{"formula": "MnCoNi2", "sg": "Pmmm", "xc": "PBEsol", "a-axis lattice constant [Å]": 2.461, "unit-cell parameter b [Å]": 3.505, "unit-cell edge length c [Å]": 4.939, "crystallographic density D_x [g/cc]": 9.013, "average nearest-neighbor distance ⟨d_NN⟩ [Å]": 2.438, "smallest first-neighbour distance of cobalt [Å]": 2.459}